Simulation summary

Crystal & Case & Functional & Remark & Theoretical intrinsic coercivity from the steepest slope of the polarization-reversal path, forward [MV/cm] & Intrinsic coercive field from the maximum slope of the switching path, backward [MV/cm] \\
\hline
polar orthorhombic (Pca21) HfO2 with Ca on 3.12% of the cation sites and compensating vacancies on 1.56% of the O sites & (111) film at -1% biaxial strain, one quasi-random Hf31CaO63 cell, uniform polarization reversal through the tetragonal structure & r2SCAN+rVV10 & this method missed its lab check; real films switch at far lower fields & 15.1 & 12.8 \\
wurtzite AlN with Sc on 33.3% of the cation sites & (0001) film at +3% biaxial strain, one quasi-random Al32Sc16N48 cell, uniform polarization reversal through the layered hexagonal structure & DFT-PBEsol & the same calculation in r2SCAN+rVV10 missed its lab check; real films switch at far lower fields & 5.5 & 5.4 \\
polar orthorhombic (Pca21) ZrO2 with Ge on 6.25% of the cation sites & (111) film at +1% biaxial strain, one quasi-random Zr30Ge2O64 cell, uniform polarization reversal with oxygen crossing the cation planes, through Pbcm & r2SCAN+rVV10 & this method missed its lab check; real films switch at far lower fields & 16.9 & 17.6 \\
polar orthorhombic (Pca21) HfO2 with Al on 12.5% of the cation sites and Ta on 12.5% of the cation sites & stress-free, one quasi-random Hf24Al4Ta4O64 cell, uniform polarization reversal with the polar and spacer layers swapping roles & r2SCAN+rVV10 & this method missed its lab check; real films switch at far lower fields & 10.3 & 7.8 \\
polar o-HfO2 co-doped with cation-site Ta (6.25%) and anion-site N (3.12%) & stress-free, one quasi-random Hf30Ta2O62N2 cell, uniform polarization reversal with oxygen crossing the cation planes, through Pbcm & DFT (LDA) & the same calculation in r2SCAN+rVV10 missed its lab check; real films switch at far lower fields & 19.3 & 19.4 \\
polar orthorhombic (Pca21) Hf0.5Zr0.5O2 with La on 6.25% of the cation sites and compensating vacancies on 1.56% of the O sites & (001) film at -1% biaxial strain, one quasi-random Hf15Zr15La2O63 cell, uniform polarization reversal through the tetragonal structure & DFT (LDA) & the same calculation in r2SCAN+rVV10 missed its lab check; the tetragonal structure is distorted; real films switch at far lower fields & 17.3 & 9.9 \\
polar orthorhombic (Pca21) ZrO2 with Ca on 3.12% of the cation sites and compensating vacancies on 1.56% of the O sites & (111) film at +3% biaxial strain, one quasi-random Zr31CaO63 cell, uniform polarization reversal with the polar and spacer layers swapping roles & r2SCAN+rVV10 & this method missed its lab check; real films switch at far lower fields & 5.3 & 5.4 \\
wurtzite-type Ga0.75Sc0.25N with aluminum substituted on 33.3% of the cation sites & stress-free, one quasi-random Ga20Al16Sc12N48 cell, uniform polarization reversal through the layered hexagonal structure & r2SCAN+rVV10 & this method missed its lab check; real films switch at far lower fields & 23.4 & 22.9 \\
polar orthorhombic (Pca21) HfO2 with Sr on 3.12% of the cation sites and compensating vacancies on 1.56% of the O sites & (111) film at +1% biaxial strain, one quasi-random Hf31SrO63 cell, uniform polarization reversal with the polar and spacer layers swapping roles & DFT (r2SCAN) & the same calculation in r2SCAN+rVV10 missed its lab check; another path to the same state is lower; real films switch at far lower fields & 12.1 & 10.6 \\
polar orthorhombic (Pca21) HfO2 with Te on 3.12% of the cation sites & stress-free, one quasi-random Hf31TeO64 cell, uniform polarization reversal through the tetragonal structure & DFT (LDA) & the same calculation in r2SCAN+rVV10 missed its lab check; real films switch at far lower fields & 21.6 & 21.4 \\
polar orthorhombic (Pca21) Hf0.5Zr0.5O2 with Sc on 3.12% of the cation sites and Ta on 3.12% of the cation sites & stress-free, one quasi-random Hf15Zr15ScTaO64 cell, uniform polarization reversal with the polar and spacer layers swapping roles & DFT (LDA) & the same calculation in r2SCAN+rVV10 missed its lab check; another path to the same state is lower; real films switch at far lower fields & 20.1 & 20.4 \\
polar orthorhombic (Pca21) ZrO2 with Sr on 3.12% of the cation sites and compensating vacancies on 1.56% of the O sites & (001) film at +2% biaxial strain, one quasi-random Zr31SrO63 cell, uniform polarization reversal with the polar and spacer layers swapping roles & r2SCAN+rVV10 & this method missed its lab check; the path passes a structure below both polar states; real films switch at far lower fields & 21.3 & 13.6 \\
wurtzite AlN with Lu on 33.3% of the cation sites & (0001) film at -1% biaxial strain, one quasi-random Al32Lu16N48 cell, uniform polarization reversal through the layered hexagonal structure & DFT-PBEsol & the same calculation in r2SCAN+rVV10 missed its lab check; real films switch at far lower fields & 29.0 & 28.9 \\
Hf0.5Zr0.5O2:(La,Ta) in the polar Pca2₁ phase, on 3.12% and 3.12% of cation sites respectively & stress-free, one quasi-random Hf15Zr15LaTaO64 cell, uniform polarization reversal through the tetragonal structure & DFT-PBEsol & the same calculation in r2SCAN+rVV10 missed its lab check; real films switch at far lower fields & 13.7 & 12.8 \\
wurtzite-type GaN with scandium substituted on 50% of the cation sites & stress-free, one quasi-random Ga24Sc24N48 cell, uniform polarization reversal through the layered hexagonal structure & r2SCAN+rVV10 & this method missed its lab check; real films switch at far lower fields & 8.5 & 8.3 \\
HfO2 (polar orthorhombic, Pca2_1) co-doped with Al on 6.25% and Ti on 3.12% of cation sites, with charge-compensating vacancies on 1.56% of the O sublattice & stress-free, one quasi-random Hf29Al2TiO63 cell, uniform polarization reversal with oxygen crossing the cation planes, through Pbcm & r2SCAN+rVV10 & this method missed its lab check; real films switch at far lower fields & 17.7 & 15.3 \\
ZrO2 (polar orthorhombic, Pca2_1) co-doped with Y on 3.12% and Ga on 3.12% of cation sites, with charge-compensating vacancies on 1.56% of the O sublattice & stress-free, one quasi-random Zr30YGaO63 cell, uniform polarization reversal with oxygen crossing the cation planes, through Pbcm & DFT-PBEsol & the same calculation in r2SCAN+rVV10 missed its lab check; real films switch at far lower fields & 14.0 & 13.5 \\
polar orthorhombic (Pca21) HfO2 with Mg on 3.12% of the cation sites and compensating vacancies on 1.56% of the O sites & stress-free, one quasi-random Hf31MgO63 cell, uniform polarization reversal through the tetragonal structure & DFT-PBEsol & the same calculation in r2SCAN+rVV10 missed its lab check; real films switch at far lower fields & 16.0 & 13.5 \\
polar orthorhombic ZrO2 containing Si on 6.25% of cation sites and uncompensated V_O on 1.56% of O sites & stress-free, one quasi-random Zr30Si2O63 cell, uniform polarization reversal with the polar and spacer layers swapping roles & r2SCAN+rVV10 & this method missed its lab check; real films switch at far lower fields & 20.3 & 6.5 \\
wurtzite-type AlN with lanthanum substituted on 8.33% of the cation sites & (0001) film at -2% biaxial strain, one quasi-random Al44La4N48 cell, uniform polarization reversal through the layered hexagonal structure & DFT (LDA) & the same calculation in r2SCAN+rVV10 missed its lab check; real films switch at far lower fields & 48.0 & 47.9 \\
AlN (wurtzite) & (0001) film at -3% biaxial strain, uniform polarization reversal through the layered hexagonal structure & DFT (LDA) & the same calculation in r2SCAN+rVV10 missed its lab check; real films switch at far lower fields & 52.2 & 52.4 \\
ZrO2:(Lu,Ta) in the polar Pca2₁ phase, on 6.25% and 6.25% of cation sites respectively & stress-free, one quasi-random Zr28Lu2Ta2O64 cell, uniform polarization reversal with oxygen crossing the cation planes, through Pbcm & DFT-PBEsol & the same calculation in r2SCAN+rVV10 missed its lab check; real films switch at far lower fields & 14.8 & 14.9 \\
wurtzite-type GaN with indium substituted on 33.3% of the cation sites & stress-free, one quasi-random Ga32In16N48 cell, uniform polarization reversal through the layered hexagonal structure & r2SCAN+rVV10 & this method missed its lab check; real films switch at far lower fields & 35.8 & 36.2 \\
HfO2, polar orthorhombic Pca21 structure, O sublattice 1.56% vacant with no charge compensation & (001) film at -2% biaxial strain, Hf32O63 cell, uniform polarization reversal with the polar and spacer layers swapping roles & DFT (LDA) & the same calculation in r2SCAN+rVV10 missed its lab check; real films switch at far lower fields & 19.5 & 18.0 \\